compound & case & method & remark & aluminum 2p3/2 core-electron binding energy shift (ΔCEBE) from the same level in the substrate [eV] \\
\hline
amorphous Al$_2$O$_3$ surface with OH at an areal density of 7.2 nm⁻² & surface Al atom (bonded to 4 O, and to N of the adsorbate; 1.7 Å below the adsorbate-free surface's top heavy atom) beside intact adsorbed trimethyl(pyrrolidino)silane, surface concentration Γ = 0.90 nm⁻² & PBEsol ΔSCF on r2SCAN+rVV10 geometries & its lab check passed, but had no case like this; one small patch, and a learned potential made the glass; the surface is metastable, as it has a lower form; a bond of the surface opens & 0.73 \\